* wurtzite ZnO (space group P63mc), Ag on Zn's site next to S on O's site, charge 0, spin 1/2, about C3v symmetry: HSE06 hybrid DFT net spin on all the Ag atoms 0.35 electrons, net spin on all the O atoms 0.30 electrons, net spin on all the S atoms 0.32 electrons, net spin on all the Zn atoms 0.03 electrons
* sapphire (aluminum(III) oxide), silver substituting for aluminum (Ag_Al), charge state 0, total spin 1, approximate point group C3: HSE06 hybrid DFT net spin on all the Ag atoms 0.85 electrons, net spin on all the Al atoms -0.01 electrons, net spin on all the O atoms 1.16 electrons